{"compound": "amorphous Ga-Zn-O with Ga:Zn = 5:1", "system": "Ga atom (bonded to 5 O; 3.53 Å from the defect) at an O vacancy holding two H (charge +2; as one H on metal and a hydroxyl; the missing O was bonded to 3 Ga; nearest metals Ga at 1.8 Å, Ga at 2.0 Å, Ga at 2.2 Å, Ga at 3.1 Å and Zn at 3.6 Å)", "method": "r2SCAN meta-GGA", "remark": "such values missed their lab check; a learned potential made the glass", "quadrupole coupling C_Q of ⁷¹Ga [MHz]": 11.6, "field-gradient asymmetry η": 0.83}
{"compound": "amorphous In-Ga-Zn-O (In:Ga:Zn = 2:3:1)", "system": "Ga atom (bonded to 5 O; 3.84 Å from the defect) at an O vacancy holding one H (charge -1; as H on metal; the missing O was bonded to 1 In, 1 Ga and 1 Zn; nearest metals In at 1.8 Å, Zn at 2.1 Å, Ga at 2.3 Å, In at 3.2 Å and In at 3.3 Å)", "method": "r2SCAN meta-GGA", "remark": "such values missed their lab check; a learned potential made the glass; it may ionize in a larger cell; metals trap two of the electrons, and in HSE06 such forms are almost never as stable as charge +1; includes a lasting rearrangement of the glass", "quadrupole coupling C_Q of ⁷¹Ga [MHz]": -11.5, "field-gradient asymmetry η": 0.69}
{"compound": "amorphous In-Ga-Zn-O (In:Ga:Zn = 1:4:1)", "system": "Ga atom (with a share of the trapped electrons; neighbours O at 1.91, 1.92 and 1.95 Å; nearest metal Zn at 2.41 Å; 1.73 Å from the defect) at an O vacancy holding one H (charge -1; as H on metal; the missing O was bonded to 2 Ga and 1 Zn; nearest metals Zn at 1.6 Å, Ga at 1.7 Å, Ga at 1.9 Å, Ga at 3.2 Å and Ga at 3.2 Å)", "method": "LAK on r2SCAN geometries", "remark": "such values missed their lab check; a learned potential made the glass; metals trap two of the electrons, and in HSE06 such forms are almost never as stable as charge +1", "quadrupole coupling C_Q of ⁷¹Ga [MHz]": -26.8, "field-gradient asymmetry η": 0.41}
{"compound": "amorphous Ga2O3", "system": "Ga atom (bonded to 4 O; 3.31 Å from the defect) at an O vacancy holding one H (charge +1; as H on metal; the missing O was bonded to 3 Ga; nearest metals Ga at 1.7 Å, Ga at 2.1 Å, Ga at 2.3 Å, Ga at 3.3 Å and Ga at 3.3 Å)", "method": "LAK on r2SCAN geometries", "remark": "such values missed their lab check; a learned potential made the glass", "quadrupole coupling C_Q of ⁷¹Ga [MHz]": -16.5}
{"compound": "amorphous In-Ga-O with In:Ga = 1:2", "system": "Ga atom (bonded to 4 O; 3.54 Å from the defect) at interstitial H (charge -1; as H on metal; nearest metals In at 1.8 Å, In at 2.0 Å, Ga at 2.7 Å, Ga at 2.9 Å and Ga at 3.0 Å)", "method": "LAK on r2SCAN geometries", "remark": "such values missed their lab check; a learned potential made the glass; usually not the lowest form at this charge", "quadrupole coupling C_Q of ⁷¹Ga [MHz]": 25.7}
{"compound": "amorphous In-Ga-Zn-O (In:Ga:Zn = 3:2:1)", "system": "Ga atom (bonded to 5 O; 3.89 Å from the defect) at an O vacancy holding one H (charge -1; as H on metal; the missing O was bonded to 1 In, 1 Ga and 1 Zn; nearest metals In at 1.9 Å, Ga at 2.0 Å, Zn at 2.4 Å, In at 2.5 Å and Ga at 3.0 Å)", "method": "HSE06 on r2SCAN geometries", "remark": "such values missed their lab check; a learned potential made the glass; it may ionize in a larger cell; metals trap two of the electrons, and in HSE06 such forms are almost never as stable as charge +1; includes a lasting rearrangement of the glass", "quadrupole coupling C_Q of ⁷¹Ga [MHz]": -22.8}
{"compound": "amorphous In-Ga-O with In:Ga = 1:5", "system": "Ga atom (bonded to 4 O; 3.84 Å from the defect) at an O vacancy (charge 0; the missing O was bonded to 2 In and 2 Ga; nearest metals Ga at 1.0 Å, Ga at 2.2 Å, In at 2.2 Å, In at 2.8 Å and Ga at 3.2 Å)", "method": "r2SCAN meta-GGA", "remark": "such values missed their lab check; a learned potential made the glass; the sign means little, as η is near 1", "quadrupole coupling C_Q of ⁷¹Ga [MHz]": 21.2, "field-gradient asymmetry η": 0.93}
{"compound": "amorphous Ga-Zn-O with Ga:Zn = 2:1", "system": "Ga atom (bonded to 4 O; 3.88 Å from the defect) at interstitial H (charge -1; as a hydroxyl; nearest metals Ga at 2.2 Å, Ga at 2.2 Å, Zn at 2.4 Å, Ga at 2.9 Å and Ga at 3.1 Å)", "method": "LAK on r2SCAN geometries", "remark": "such values missed their lab check; a learned potential made the glass; metals trap two of the electrons", "quadrupole coupling C_Q of ⁷¹Ga [MHz]": -11.9}